formula & method & remark & result \\
\hline
volume diffusion of F in fcc Rh & GGA-PBEsol & the same calculation in r2SCAN missed its lab check & relative energy of substitutional F, referenced to the most stable F state there 0.00 eV; energy of the F–vacancy complex on Rh sites above the most stable F configuration there 0.96 eV; excess energy of F on an interstitial site over the most favorable F configuration there 1.62 eV \\
F diffusion along the Σ9 (114)[1-10] STGB in fcc Ir & RPBE & the same calculation in r2SCAN missed its lab check & relative energy of substitutional F, referenced to the most stable F state there 0.00 eV; energy of the F–vacancy complex on Ir sites above the most stable F configuration there 0.46 eV; excess energy of F on an interstitial site over the most favorable F configuration there 0.72 eV \\